DFT results

Q: What does MACE-MPA-0 (machine-learned potential) give for TaVGe (Imma, #74)?
A: The mean atomic volume is 15 Å^3/atom.

Task: estimate the OFR2 result for FeCoNi2 (P4/mmm) (+1% biaxial strain in the (001) plane).
Answer: magnetic moment 1.4 μB/atom